## germanium, substitutional Ag impurity, at the measured lattice, charge -2, spin 1/2, about Cs symmetry, nucleus: Ge with 4 Ge at 2.45 to 2.46 Å, 4.01 Å from the atom with the most spin, mean of 2 alike
HSE06 results
remark: probably depends on the cell's size; sensitive to the k-mesh; the isotropic part lacks core polarization
⁷³Ge hyperfine principal value A_1 (ordered by increasing magnitude): -7.92 MHz
⁷³Ge principal hyperfine coupling constant of intermediate magnitude: -8.18 MHz
principal ⁷³Ge HFCC of greatest magnitude: -14.0 MHz